crystal & symmetry & functional & result & lab value \\
\hline
CrNiRh & Cmmm & r²SCAN & D_calc 9.48 g/cm3; energy above the convex hull of competing phases 52 meV/atom; cohesion energy 4.58 eV per atom; electronic density of states at the Fermi level N(E_F) 1.18 per eV per atom & - \\
BCoW & Pnma & GGA-PBE & D_calc 13.65 g/cm3; cohesion energy 6.99 eV per atom; electronic density of states at the Fermi level N(E_F) 0.22 per eV per atom & density = 13.69 g/cm³ \\